Crystal  Case  Method  Remark  Vertical electron photoionization energy of the defect in charge state -4 [eV]
monoclinic HfO₂  Ru at the Hf position, M_tot = 1 μ_B at q = -3, M_tot = 0 μ_B at q = -4, metastable state at q = -3  DD-r2SCAN  one charge is never the lowest (negative U); a lower electronic state was found; such values missed their lab check  3.01